compound	functional	valence band offset of GaAs with respect to BeSe [eV]	conduction band offset of GaAs with respect to BeSe [eV]
cubic gallium arsenide (100) deposited on cubic beryllium selenide (100)	r2SCAN+rVV10 with HSE06 band edges	0.604	-1.43